Calculated properties

compound, system, functional, remark, thermochemical threshold energy at 0 K [eV]
gas-phase electron-impact dissociative ionization e + MoCl3(NH2) → MoCl3⁺ + NH2 + 2e, -, CCSD(T)//ωB97X-D3(BJ), not checked against measurements, 12.06
the gas-phase dissociative ionization e⁻ + IrOBr2 → IrOBr⁺ + Br + 2 e⁻, -, CCSD(T)//ωB97X-D3(BJ), not checked against measurements; some of this molecule's thresholds have a large triples correction; spin-contaminated, 12.28
gas-phase ion-pair formation e⁻ + Si(NH2)(NMe2) → Si(NH2)⁺ + NMe2⁻ + e⁻, -, CCSD(T)//ωB97X-D3(BJ), not checked against measurements, 10.10
gas-phase dissociative electron attachment e⁻ + Si(nBu)Cl3 → SiCl3⁻ + nBu, -, ωB97M-V//ωB97X-D3(BJ), not checked against measurements, 0.95
the gas-phase ion-pair formation e⁻ + Hnacnac → CH3NHCCHC(CH3)NCH3⁺ + CH3⁻ + e⁻, "parent molecule: N,N'-dimethyl-2,4-pentanediimine (enamine)", r²SCAN-D4//ωB97X-D3(BJ), not checked against measurements, 10.13
gas-phase dissociative ionization e⁻ + SiMe(NCO) → SiMe⁺ + NCO + 2 e⁻, -, ωB97M-V//ωB97X-D3(BJ), not checked against measurements, 11.65
the gas-phase ion-pair formation e⁻ + HfCpH3 → HfCpH2⁺ + H⁻ + e⁻, -, ωB97M-V//ωB97X-D3(BJ), not checked against measurements, 8.94
electron-induced dipolar dissociation of gaseous Si2F6 into F⁻ and SiF3SiF2⁺, parent molecule: hexafluorodisilane, CCSD(T)//ωB97X-D3(BJ), not checked against measurements, 11.77
the gas-phase ion-pair formation e⁻ + ScH2(OH) → ScH2⁺ + OH⁻ + e⁻, -, r²SCAN-D4//ωB97X-D3(BJ), not checked against measurements; a ground state's spin is unsure, 10.60
electron-induced heterolytic cleavage SnHCl2 → SnHCl⁺ + Cl⁻ with isomerization of the cation in the gas phase, -, CCSD(T)//ωB97X-D3(BJ), not checked against measurements, 7.41
gas-phase dissociative ionization e⁻ + GaH2(NHMe) → GaH(NHMe) + H⁺ + 2 e⁻, -, B2GP-PLYP-D3(BJ)//ωB97X-D3(BJ), not checked against measurements, 16.99
the gas-phase dissociative electron attachment e⁻ + BH2(CO) → BH2⁻ + CO, -, ωB97M-V//ωB97X-D3(BJ), not checked against measurements; a ground state's spin is unsure, 2.01